First-principles data

Within r2SCAN, Ta substituting for Nb (TaNb) in Mo₇Nb [No. 166] (on 1 of 4 sublattice sites) is found to have an a of 8.954 Å, a lattice parameter c of 10.98 Å, a mean dopant–neighbour distance over the 8 closest atoms of 2.760 Å and a relative variation of the volume per atom of 0.006 %.
Within AM05, the (311) surface of L12 FePd3 [Pm-3m] (6.9 Å film) is found to have a work function Φ of 4.56 eV.
Within HSE06, Al substituting for Zn (AlZn) (site 4 of 4) in ordered ZnS₀.₂₅Te₀.₇₅ [No. 8] (Al doping level: 12.5%) is found to have a calculated largest gap near E_F of 1.439 eV and a calculated gap between the highest occupied and lowest unoccupied levels of 0.000 eV.
Within PBEsol, neutral Bi on the La site (BiLa) (next to 2 Bi, 8 La and 2 Sn) in BiLa₆Sn [No. 123] (pure-element reservoirs, 32-atom supercell) is found to have a defect formation energy of -0.67 eV.